At the DFT (r2SCAN) level, the (011) surface of KBa3MgTa3N8 (P21/c) shows an E_surf of 1.18 J/m^2.
At the DFT (r2SCAN) level, the ThCr2Si2-type Ir2LuSi2 (001) surface (another cut) shows an E_surf of 1.85 J/m^2.
At the DFT (r2SCAN) level, the Ga2Pt5Er (112) surface (I4/mmm) shows an E_surf of 1.61 J/m^2.
According to DFT (r2SCAN), the (001) surface of BaAg2GeS4 (I-42m) has an E_surf of 0.35 J/m^2.